First-principles data

crystal & symmetry & theory & result \\
\hline
tetragonal PdRh$_2$Ti$_3$ & P4/mmm & r²SCAN & J$_s$ 0.22 T; spin polarisation at the Fermi level 25 % \\
orthorhombic Pd$_2$LaCaGe$_4$ & Amm2 & r²SCAN & energy width ΔE of the hyperbolic window 0.00 eV; interband ε$_2$ averaged over 800–2500 nm 27 \\